DFT results

At the transition-state theory on HSE06-D3(BJ)//r2SCAN+rVV10 level, the reaction O-Mn(iPr-amd)* + H2O → O-Mn(OH)* + HiPr-amd (co-reactant's ligand exchange; following O-H* + Mn(iPr-amd)2 → O-Mn(iPr-amd)* + HiPr-amd; the grafted Mn is bonded to one O and one OH of the surface; iPr-amd = N,N'-diisopropylacetamidinato) on α-cristobalite SiO2(101) with single silanols (one OH per surface Si) at 4.9 per nm² (A = 1.63 nm² per surface cell) (remark: r2SCAN+rVV10 missed its lab check on barriers; a higher saddle may lie on the way; a lower path may exist; the products lie above the transition state; the saddle may be that of another motion) shows a base-10 logarithm of the per-site rate (s⁻¹, per free site) of barrier crossing from the gas at 1 Torr and 100 °C of 4.1, a base-10 logarithm of the per-site rate (s⁻¹, per free site) of barrier crossing from the gas at 1 Torr and 200 °C of 3.9, a base-10 logarithm of the per-site rate (s⁻¹, per free site) of barrier crossing from the gas at 1 Torr and 300 °C of 3.8, a base-10 logarithm of the per-site rate (s⁻¹, per free site) of barrier crossing from the gas at 1 Torr and 400 °C of 3.8, a log10[k(100 °C)/s⁻¹], starting from the adsorbed state of 5.9 and a log10[k(200 °C)/s⁻¹], starting from the adsorbed state of 7.8.

According to transition-state theory on r2SCAN+rVV10, the etch step (*Ge)(*GeH)2GeH + HBr(g) → (*GeH)2GeHBr + *GeH (HBr breaking the Ge-Ge back bond) on hydrogen-terminated germanium (110) with one Ge-H bond per top-layer atom (simulation cell of 1.36 nm²) (remark: this method missed its lab check on barriers) has a log10 reaction rate (s⁻¹ per free site, from gas, 1 Torr, 25 °C) of -26.3, a log10 reaction rate (s⁻¹ per free site, from gas, 1 Torr, 250 °C) of -13.6, a log10 reaction rate (s⁻¹ per free site, from gas, 1 Torr, 600 °C) of -6.7, a log base 10 of the per-second reaction rate constant of the adsorbed species at 25 °C of -19.2 and a log base 10 of the per-second reaction rate constant of the adsorbed species at 250 °C of -5.6.

According to transition-state theory on r2SCAN+rVV10, the reaction O-H* + InMe3 → O-InMe2* + CH4 (first ligand exchange) on β-Si3N4(0001) (OH: 6.0/nm², NH: 6.0/nm²) (in-plane supercell area of 1.50 nm²) (remark: this method missed its lab check on barriers) has a log10 reaction rate (s⁻¹ per free site, from the gas, 1 Torr, 100 °C) of 4.2, a log10 reaction rate (s⁻¹ per free site, from the gas, 1 Torr, 200 °C) of 3.6, a log10 reaction rate (s⁻¹ per free site, from the gas, 1 Torr, 300 °C) of 3.2, a log10 reaction rate (s⁻¹ per free site, from the gas, 1 Torr, 400 °C) of 2.9, a base-10 log of the elementary-step rate constant, in s⁻¹, from the adsorbed initial state at 100 °C of 6.6 and a base-10 log of the elementary-step rate constant, in s⁻¹, from the adsorbed initial state at 200 °C of 8.1.

At the transition-state theory on rev-vdW-DF2//r2SCAN+rVV10 level, the reaction Si2H6(g) → Si2H5* + H* (dissociative adsorption) at two top atoms that face each other across a trough (bare Si and bare Si) on H-covered Si(110) surface, apart from the reacting sites (A = 1.25 nm² per surface cell) (remark: r2SCAN+rVV10 missed its lab check on barriers; a barrierless path may exist) shows a base-10 logarithm of the per-site rate (s⁻¹, per free site) of barrier crossing from the gas at 1 Torr and 400 °C of 4.2, a base-10 logarithm of the per-site rate (s⁻¹, per free site) of barrier crossing from the gas at 1 Torr and 600 °C of 3.9, a base-10 logarithm of the per-site rate (s⁻¹, per free site) of barrier crossing from the gas at 1 Torr and 800 °C of 3.8 and a base-10 logarithm of the per-site rate (s⁻¹, per free site) of barrier crossing from the gas at 1 Torr and 1000 °C of 3.7.